MEAM (force field) predicts that Mn2FeCo in I-4m2 has a volume of 11.8 Å³ per atom.
HSE12 predicts that a monoclinic hafnium oxide(110) slab in P21/c (film thickness 10.8 Å) (remark: doubtful: it includes the strain energy of another functional's geometry) has a surface energy of 1.52 J/m².